Simulation summary

With WC, we obtain for a neutral vacancy on the C sublattice (3-fold site) in ZrSiC2 [P63mc] (32-atom supercell) (remark: doubtful: the moment doesn't fit the electron count, so bands are partly filled on this k-mesh) a net spin moment of the cell of 0.743 μB and a largest spin moment on one atom of 0.122 μB.

Calculations on Co substituting for Si (site 4 of 6) in SiGe [Cm] (dopant: Co, 16.7%) with DFT-PBE (remark: doubtful) yield a net spin moment of the cell of 0.203 μB and a largest spin moment on one atom of 0.163 μB.

Calculations on Ga substituting for Pb (site 1 of 5) in Zn3Pb5O8 [P4mm] (1 in every 10 substituted) with vdW-DF-cx (remark: doubtful) yield a net spin moment of the cell of 0.375 μB and a largest spin moment on one atom of 0.129 μB.

With PBE+U, we obtain for Fe substituting for Mn in KLiMnO2 [C2/m] (1 in every 6 substituted) a net spin moment of the cell of 29 μB and a largest spin moment on one atom of 4.481 μB.

With RPBE, we obtain for Cu substituting for Ti in Hf2ZrTiO8 [I-4] (1 in every 4 substituted) (remark: doubtful) a net spin moment of the cell of 0.000 μB and a largest spin moment on one atom of 0.000 μB.

With DFT-PBE, we obtain for a neutral vacancy on the O sublattice (site 5 of 5) in tavorite LiHFePO5 (36-atom supercell) (remark: not the ground state) a net spin moment of the cell of 18 μB and a largest spin moment on one atom of 3.756 μB.

With revPBE, we obtain for a neutral In vacancy in Rb3InS3 [C2/m] (28-atom cell) a net spin moment of the cell of 1 μB and a largest spin moment on one atom of 0.411 μB.

With DFT-PBEsol, we obtain for P substituting for Si (site 3 of 3) in moissanite-6H (SiC) (1 in every 24 substituted) (remark: doubtful) a net spin moment of the cell of 0.277 μB and a largest spin moment on one atom of 0.011 μB.

With r²SCANh, we obtain for a neutral vacancy on the N sublattice (next to 2 Ge and 1 Si) in Ge3Si3N8 [R3] (28-atom supercell) (remark: doubtful) a net spin moment of the cell of 0.249 μB and a largest spin moment on one atom of 0.045 μB.

Calculations on Pb substituting for In in InAlGa2O6 [R3] (1 in every 4 substituted) with DFT-PBE yield a net spin moment of the cell of 0.926 μB and a largest spin moment on one atom of 0.132 μB.

With DFT-PBEsol, we obtain for a neutral vacancy on the Si sublattice in stishovite (SiO2) [P42/mnm] (24-atom supercell) (remark: doubtful: the moment doesn't fit the electron count, so bands are partly filled on this k-mesh) a net spin moment of the cell of 3.088 μB and a largest spin moment on one atom of 0.433 μB.

With DFT-r2SCAN, we obtain for a neutral vacancy on the Cd sublattice (site 2 of 3) in Cd3Zn3S5Se [P3m1] (36-atom supercell) (remark: doubtful: the moment doesn't fit the electron count, so bands are partly filled on this k-mesh) a net spin moment of the cell of 0.607 μB and a largest spin moment on one atom of 0.101 μB.

Calculations on C substituting for N (site 3 of 4) in GeSi2N4 [P21/m] (1 in every 16 substituted) with DFT-PBE yield a net spin moment of the cell of 1 μB and a largest spin moment on one atom of 0.829 μB.

Calculations on a neutral S vacancy (site 7 of 12) in Ca4Hf3ZrS12 [Pm] (40-atom cell) with DFT-PBEsol (remark: doubtful) yield a net spin moment of the cell of 0.379 μB and a largest spin moment on one atom of 0.084 μB.

With DFT-PBEsol, we obtain for Pb substituting for Sc in zinc-blende ScN [F-43m] (1 in 16) a net spin moment of the cell of 1 μB and a largest spin moment on one atom of 0.134 μB.

With DFT-PBEsol, we obtain for Cu substituting for Mg (site 2 of 3) in Mg3Zn5O8 [Pm] (1 in 6) a net spin moment of the cell of 0.999 μB and a largest spin moment on one atom of 0.574 μB.

Calculations on F substituting for O (site 1 of 3) in Te2GeO6 [P21/c] (dopant: F, 8.33%) with LAK yield a net spin moment of the cell of 1 μB and a largest spin moment on one atom of 0.490 μB.

Calculations on a neutral Zr self-interstitial in ZrTiS4 [P-3m1] (biaxial ε∥ = +1% on (0001), 24 atoms/cell) with PBE+D3(BJ) (remark: doubtful: the moment doesn't fit the electron count, so bands are partly filled on this k-mesh) yield a net spin moment of the cell of 0.616 μB and a largest spin moment on one atom of 0.119 μB.

Calculations on B substituting for Si (site 4 of 4) in GeSnSi4N8 [P1] (1 in every 8 substituted) with DFT-PBEsol yield a net spin moment of the cell of 0.999 μB and a largest spin moment on one atom of 0.098 μB.

Calculations on O substituting for N (next to 2 Al and 2 Ga) in AlGa2N3 [Cmc21] (dopant: O, 16.7%) with DFT-r2SCAN (remark: doubtful: the moment doesn't fit the electron count, so bands are partly filled on this k-mesh) yield a net spin moment of the cell of 0.856 μB and a largest spin moment on one atom of 0.117 μB.

With vdW-DF-C09, we obtain for a neutral vacancy on the Al sublattice in cubic AlP (54-atom supercell) (remark: doubtful: the moment doesn't fit the electron count, so bands are partly filled on this k-mesh) a net spin moment of the cell of 1.25 μB and a largest spin moment on one atom of 0.214 μB.

With DFT-PBE, we obtain for a neutral Si vacancy in SnSiC2 [P-4m2] (32-atom cell) a net spin moment of the cell of 2 μB and a largest spin moment on one atom of 0.218 μB.

With DFT-PBEsol, we obtain for Hf substituting for Y in scheelite-type YAsO4 (1 in every 4 substituted) a net spin moment of the cell of 1 μB and a largest spin moment on one atom of 0.147 μB.

With DFT-PBEsol, we obtain for Si substituting for B (site 2 of 3) in GaAl2B3N6 [P3m1] (1 in every 12 substituted) (remark: doubtful: the moment doesn't fit the electron count, so bands are partly filled on this k-mesh) a net spin moment of the cell of 0.520 μB and a largest spin moment on one atom of 0.060 μB.